First-principles data

compound; functional; remark; valence band discontinuity ΔE_v (positive if higher in ErAuSn) [eV]; conduction band discontinuity ΔE_c (positive if higher in ErAuSn) [eV]
tetragonal CuGaS2(101) with a cubic ErAuSn(110) overlayer; r2SCAN+rVV10 with HSE06 band edges; 4f levels left out; 1.25; -0.908